Within r²SCAN+rVV10, wurtzite GaN with Li on 16.7% of the cation sites and Ta on 16.7% of the cation sites (stress-free, one quasi-random Ga32Li8Ta8N48 cell) is found to have an average Z*_Born(Ga) for directions perpendicular to c of 2.75 e, an average cc component of the Born effective charge tensor of Ga of 2.90 e, an average Z*_Born(Li) for directions perpendicular to c of 0.97 e, an average cc component of the Born effective charge tensor of Li of 1.01 e, an average Z*_Born(Ta) for directions perpendicular to c of 4.04 e and an average cc component of the Born effective charge tensor of Ta of 4.83 e.

Within r²SCAN+rVV10, Ca-substituted wurtzite GaN, 18.8% on cation sites, with 6.25% of N sites vacant to compensate (zero external stress, random alloy modelled by one Ga₃₉Ca₉N₄₅ SQS) is found to have an average Z*_Born(Ga) for directions perpendicular to c of 2.59 e, an average cc component of the Born effective charge tensor of Ga of 2.63 e, an average Z*_Born(Ca) for directions perpendicular to c of 2.22 e, an average cc component of the Born effective charge tensor of Ca of 2.42 e, an average Z*_Born(N) for directions perpendicular to c of -2.69 e and an average cc component of the Born effective charge tensor of N of -2.76 e.